First-principles data

| Formula | Space group | System | Theory | Remark | Result |
|---|---|---|---|---|---|
| monoclinic HfO2 | - | Mg_Hf-S_O pair, charge +1, spin 1/2, on the O site with 3 Hf at a mean 2.08 Å, about C1 symmetry, nucleus: O with 3 Hf at 2.10 to 2.18 Å and 1 Mg at 2.13 Å, 2.92 Å from the atom with the most spin | DD-PBE0 on HSE06 geometries | this charge is never the stable one; the sign means little, as η is near 1 | quadrupole coupling eQVzz/h of ¹⁷O 1.22 MHz |
| corundum (Al2O3) | - | Y_Al-Y_Al pair, charge +2, spin 1, about C1 symmetry, nucleus: O with 2 Al at 1.86 to 1.95 Å and 2 Y at 2.13 to 2.25 Å, 6.0 Å from the atom with the most spin | r2SCAN on HSE06 geometries | - | quadrupole coupling eQVzz/h of ¹⁷O -4.30 MHz; net spin on the atom (in its Voronoi cell) 0.281 electrons |
| HfZrO4 | Pc | Al on Zr's site next to interstitial H, polar orthorhombic phase, Hf and Zr in alternate (001) planes, charge +1, spin 1/2, about C1 symmetry, nucleus: O with 1 Al at 1.97 Å, 2 Hf at 2.16 to 2.27 Å and 1 Zr at 2.39 Å, 2.53 Å from the atom with the most spin | r2SCAN on HSE06 geometries | a lower, rearranged state exists | quadrupole coupling eQVzz/h of ¹⁷O -1.23 MHz; net spin on the atom (in its Voronoi cell) 0.025 electrons |
| monoclinic ZrO2 | P2_1/c | Sn_Zr defect, charge -1, spin 1/2, about C1 symmetry, nucleus: O with 3 Zr at 2.13 to 2.21 Å and 1 Sn at 2.32 Å, 2.32 Å from the atom with the most spin | r2SCAN on HSE06 geometries | this charge is never the stable one | quadrupole coupling eQVzz/h of ¹⁷O -1.11 MHz; net spin on the atom (in its Voronoi cell) 0.086 electrons |